Computed values

## Pr₇C₃I₁₀ (P1̄, no. 2)
HSE06 results
remark: 4f levels left out
computed band-gap energy: 0.00 eV

## PrKO₂ (R3̄m, no. 166)
HSE06 results
remark: 4f levels left out
computed band-gap energy: 5.07 eV